Crystal  Space group  Theory  Result
GeNa2O5V  P4/nmm  hybrid DFT (HSE06)  maximum local magnetic moment 0.71 μ_B; spontaneous magnetization 0.00 T; energy by which FM order is favored over the best competing order -1 meV per magnetic atom
LaPtSi2  Immm  DFT (r2SCAN)  net magnetic moment μ 0.0 μB/atom
Hf3Ir3Ta2  P63/mcm  DFT-PBE  net magnetic moment μ 0.0 μB/atom
Hf5Pd14  P4/m  DFT (r2SCAN)  net magnetic moment μ 0.0 μB/atom
ordered In0.5Ga0.5F2  P4/mbm  r2SCAN+rVV10  net magnetic moment μ 0.0 μB/atom
AcOF  R-3m  DFT (r2SCAN)  net magnetic moment μ 0.0 μB/atom
Fe4S5Sb3  P1  DFT-PBE  net magnetic moment μ 0.0 μB/atom
Au3Bi2CsRb2  R-3m  hybrid DFT (HSE06)  calculated direct gap Eg^dir 1.55 eV